Simulation summary

(101)-oriented α-cristobalite SiO₂ with a single-silanol surface concentration of 4.9 × 10¹⁴ cm⁻², C atom (in C8H23HfN4; bonded to 3 H and N; C-N 1.45 Å; one of 2 alike) of the adsorbed product of the step O-Hf(NEtMe)3* + Me2NNH2 → O-Hf(NEtMe)2(NHNMe2)* + HNEtMe (earlier: Hf(NEtMe)4 binds at O-H and loses NEtMe as HNEtMe), surface coverage 0.61 nm⁻² by r2SCAN+rVV10 (remark: the product may have lower forms) => shortest bond length C-H 1.09 Å, longest bond length C-H 1.10 Å, height above the adsorbate-free surface's top heavy atom 3.9 Å
bare Ir(111), C atom (bonded to 3 H and Al, and to Ir of the surface) of intact adsorbed AlMe2Cl, coverage 0.98 per nm² by r2SCAN+rVV10 (remark: partly dissociated, with a bond stretched by over 18%) => shortest bond length C-H 1.09 Å, longest bond length C-H 1.11 Å, bond length C-Al 2.30 Å, bond length C-Ir (to the surface) 2.17 Å, height above the adsorbate-free surface's top heavy atom 2.3 Å
clean Mo(110) surface, C atom (in C4H10Ga; bonded to 3 H and C; C-C 1.52 Å) of reacted GaEt3 (split into C4H10Ga (on Mo) and C2H5 (on Mo)), surface coverage 0.89 nm⁻² by r2SCAN+rVV10 (remark: other products may be lower) => shortest bond length C-H 1.09 Å, longest bond length C-H 1.10 Å, height above the adsorbate-free surface's top heavy atom 3.5 Å
α-Al₂O₃ (0001) (hydroxylated, bridging OH: 15.3 nm⁻²), C atom (in CH4AlO; bonded to 3 H and Al) of the adsorbed product of the step O-AlMe2* + H2O → O-AlMe(OH)* + CH4 (earlier: AlMe3 monomer binds at O-H and loses Me as CH4), surface coverage 0.73 nm⁻² by r2SCAN+rVV10 (remark: the product may have lower forms) => shortest bond length C-H 1.09 Å, longest bond length C-H 1.10 Å, bond length C-Al 1.97 Å, height above the adsorbate-free surface's top heavy atom 2.7 Å